Simulation summary

* single Al adatom on a 3% biaxially stretched Al(111) surface: r2SCAN+rVV10 distance to the nearest Al atom (at the easiest hop's saddle) 2.61 Å, height above the clean surface's outermost atom (at the easiest hop's saddle) 1.97 Å, Bader charge (at the easiest hop's saddle) 0.16 e, magnitude of its Hirshfeld spin moment (at the easiest hop's saddle) 0.00 μB